Computed values

## AuLi₃Br₄ (space group #139)
PBE results
volume: 22.7 Å³/atom

## AlCuCo (space group #216)
PBEsol results
volume: 13.6 Å³/atom

## Pt₂SiGe (space group #26), +0.5% isotropic strain within the (001) plane
PBE results
volume: 16.2 Å³/atom

## Mg₃AuAg₂Y₃ (space group #38)
r²SCAN results
volume: 23.1 Å³/atom